When tetragonal MgCdGe2P4 (I-4) ((001) in-plane biaxial strain of -1.2%) is calculated with PBEsol, the unit cell dimension a is 5.665 Å, the cell parameter along the c axis is 10.87 Å, the ρ is 3.864 g/cm^3, the mean nearest-neighbour distance is 2.375 Å, the shortest bond length from Mg to its first coordination sphere is 2.507 Å and the maximum distance from Mg to its first-shell neighbors is 2.507 Å.
We ran PBEsol on orthorhombic W2TeO9 (Cmmm) (-1.2% [001] uniaxial strain) and found that its unit cell dimension a is 7.400 Å, its b-axis lattice constant is 12.70 Å, its cell parameter along the c axis is 3.759 Å, its ρ is 6.013 g/cm^3, its mean nearest-neighbour distance is 1.893 Å and its shortest bond length from O to its first coordination sphere is 1.879 Å.